Simulation summary

Calculations on a neutral Cu_{i} center in ordered MoS0.5Se0.5Te (Pm, #6) (36-atom host supercell, chemical potentials taken from the elemental phases) with PET-MAD-S 1.6 (machine-learned potential) (remark: doubtful: it includes the strain energy of another functional's geometry) yield a formation energy of 0.93 eV.
With WC, we obtain for Ni2AgIO6 (R3, #146) (remark: doubtful: the moment doesn't fit the electron count, so bands are partly filled on this k-mesh) a largest spin moment on one atom of 1.298 μB.
Calculations on a film, in (110) orientation, of InCuRhZr (roughly 9 Å in thickness, outermost Cu sites occupied by Ag) with LDA yield a density of states within about 0.2 eV of the Fermi level of 0.732 states/eV per atom.
With r²SCAN, we obtain for ZrCoHg (P-62m) (remark: doubtful: the cell isn't fully relaxed) a density of states within about 0.4 eV of the Fermi level of 0.898 states/eV per atom, a spin polarisation near the Fermi level of -24.67 %, a highest zone-centre vibration of the computed cell of 292.8 cm⁻¹ and a largest spin moment on one atom of 1.615 μB.
Calculations on the (101) surface of MoRh3Zn2 (P4/mmm) (10.9 Å film) with r2SCAN+SOC yield a density of states within about 0.2 eV of the Fermi level of 0.669 states/eV per atom.
Calculations on MnCo2Ni12 (C2/m) with MACE-MPA-0 (machine-learned potential) yield a shear modulus (Hill average) of 94.87 GPa, a Young's modulus (Hill average) of 245.7 GPa, a highest zone-centre vibration of the computed cell of 269.9 cm⁻¹, an energy of mixing from CoNi4 and MnNi4 in the R-3m structure of -6.007 meV/atom, a Poisson's ratio (Hill average) of 0.295 and a longitudinal speed of sound in a polycrystal of 6.088 km/s.
With r²SCAN, we obtain for a (110) slab of MnW3V4 (P4/mmm, #123) (8.5 Å thick film) a work function of 4.81 eV.
Calculations on AgAuPdCa (I-4m2, #119) with PBEsol yield a lowest optical phonon at the zone centre (negative if imaginary) of 99.92 cm⁻¹.
Calculations on AgCu7 (I4/mmm) with MACE-MPA-0 (machine-learned potential) yield a formation energy of 0.05 eV/atom.
With HSE06, we obtain for a (001) slab of CuNbTe2 (P2_1/m, #11) (13.8 Å thick film) a work function of 4.29 eV.
With DD-RSH-CAM, we obtain for As substituting for O in delafossite YCuO2 (R-3m) (1 in 14) (remark: doubtful: the run may have ended in a false, metastable or unconverged electronic or spin state) a theoretical widest gap near the Fermi level of 2.392 eV and a theoretical gap between filled and empty levels of 0.000 eV. In experiments on undoped YCuO2 (phase not stated), the optical gap is 3.5 eV.
With PBEsol, we obtain for P substituting for Ta in Mn2Ta2O7 (C2/m) (1 in 6) (remark: not the ground state) a net spin moment of the cell of 30 μB and a largest spin moment on one atom of 4.263 μB.
With HSE06, we obtain for FeSr2BaO5 (Immm, #71) a theoretical band gap of 0.00 eV.
Calculations on a N_{S} center in CuTlS (P4/nmm, #129) (substitution level 1/8) with HSE06 (remark: doubtful: it includes the strain energy of another functional's geometry) yield a substitution energy of 4.05 eV.
Calculations on the (001) surface of AgCu3 (P4/nmm) (13.7 Å film) with vdW-DF3-opt2 (remark: doubtful: it includes the strain energy of another functional's geometry) yield a surface energy of 1.11 J/m2.
Calculations on a 2D form of TaVCSe2 (P3m1, #156) (1-layer) with r2SCAN+rVV10 (remark: doubtful: it includes the strain energy of another functional's geometry) yield a formation energy of -0.78 eV/atom.
With PBEsol, we obtain for a neutral O_{i} center in CdTlAsBr6 (P312, #149) (27 atoms/cell) a largest shift of a host atom of 1.454 Å.
With r²SCAN, we obtain for a neutral Pb_{Se} center (site 1 of 3) in ordered Pb2CdSe2.5Te0.5 (P-3m1, #164) (36 atoms/cell) a mean outward shift of the defect site's first shell of neighbours of 0.089 Å and a largest shift of a host atom of 0.198 Å.
Calculations on a neutral V_{Te} center in ullmannite-type BiIrTe (48-atom host supercell, chemical potentials taken from the elemental phases) with TM (remark: doubtful: it includes the strain energy of another functional's geometry) yield a formation energy of 4.20 eV.
Calculations on the (010) surface of Ca5MgS6 (C2/m) (5.9 Å film) with LDA (remark: doubtful: it includes the strain energy of another functional's geometry) yield a surface energy of 1.15 J/m2.
Calculations on Al3Cu6EuBa2 (C2/m, #12) with r²SCAN yield a volume of 22.0 Å³/atom.
With LDA, we obtain for a (110) slab of AlCo2Mo (P4/mmm, #123) (3.8 Å thick film) a density of states within about 0.2 eV of the Fermi level of 1.182 states/eV per atom.
With WC, we obtain for Ga3Pt4MgSr2 (P-4m2, #115) a density of states within about 0.4 eV of the Fermi level of 0.455 states/eV per atom.
Calculations on a film, in (10-10) orientation, of Mn3Zr3Ge2Si (thickness ≈ 11 Å, indices referred to the ordered cell, Pb substituted for the outermost Ge) with vdW-DF2 yield a work function of 3.69 eV.